Simulation summary

According to r2SCAN, BaN8OSi6 in Imm2, No. 44 has a distance to the next valence band of 0.31 eV.

At the r²SCAN+rVV10 level, Bi2Te3 (bismuth(III) telluride) in C2/m, No. 12 shows a distance to the next valence band of 0.30 eV.